[GGA-PBEsol] Cd2STe (space group P3m1), -0.75% biaxial strain in the (0001) plane: strain energy E_s = 0.947 meV per atom, mean biaxial stress (tension positive) = -0.602 GPa
[GGA-PBE] Co3Fe (space group Pm-3m): Debye temperature (elastic) = 472.0 K
[GGA-PBEsol] Pt3Ni3GeSi5 (space group Pm): theoretical bandgap = 0.0 eV
[vdW-DF2] Cu2GaAlS4 (space group I-4), +0.75% biaxial strain in the (001) plane: hole effective mass m_h* harmonically averaged over directions = 0.544 m0, strain energy E_s = 0.591 meV per atom, mean biaxial stress (tension positive) = 0.600 GPa
[MACE-MPA-0 (machine-learned potential)] tetragonal BaFe2As2 (space group I4/mmm), -1.2% biaxial strain in the (001) plane: strain energy E_s = 1.424 meV per atom, mean biaxial stress (tension positive) = -1.001 GPa
[GGA-PBEsol] L1₁-ordered PtCu: density of states within about 0.2 eV of the Fermi energy = 0.413 states/eV per atom, mean magnitude of the group velocity on the Fermi surface = 7.553 10⁵ m/s, direction-averaged ω_p = 7.059 eV, in-plane Drude plasma frequency = 7.906 eV, c-axis unscreened plasma energy = 4.946 eV, ρ_0λ averaged over transport directions = 8.116 10⁻¹⁶ Ω m²
[GGA-PBEsol] spinel MgNi2O4, no spin: volume per atom = 10 Å^3/atom
[r²SCAN] Cd5HgS5Se (space group P31m): a-axis length = 7.269 Å, unit-cell edge length c = 6.832 Å, calculated density = 5.322 g/cc, avg. NN distance r_NN = 2.555 Å
[GLLB-SC] As2S3, 2D form: electron effective mass m* = 0.93 m0
[GGA-PBE] BaSnO2Se (space group P4/mmm), on the lattice of BaSnO2S (remark: doubtful): density of states within about 0.2 eV of the Fermi energy = 0.096 states/eV per atom
[GGA-PBE] Bi2TaSbO8 (space group Cmmm): volume per atom = 15 Å^3/atom
[r²SCAN] MnSnN2 (space group C2/m): total magnetic moment per atom = 0.0 μB per atom
[GGA-PBE] GaSbSe3, 2D form (remark: doubtful): ionization potential (IP) = 4.7 eV
[GGA-PBEsol] Ti2HfCN2 (space group Imm2), -1% uniaxial strain along [100]: maximum first-shell Ti–neighbour separation r_max = 2.204 Å, average lateral strain = 0.227 %
[GGA-PBE] Mn2SiGe (space group P21), +2.25% shear strain between [100] and [010]: density of states within about 0.2 eV of the Fermi energy = 0.697 states/eV per atom, DOS spin polarization near E_F = -41.59 %, largest atomic spin magnetic moment = 1.144 Bohr magnetons, strain energy E_s = 2.437 meV per atom, shear stress σ_s = 2.785 GPa
[GGA-PBE] CdHgZnTe3 (space group P3m1), -3.6% biaxial strain in the (0001) plane: strain energy E_s = 20.61 meV per atom, mean biaxial stress (tension positive) = -2.666 GPa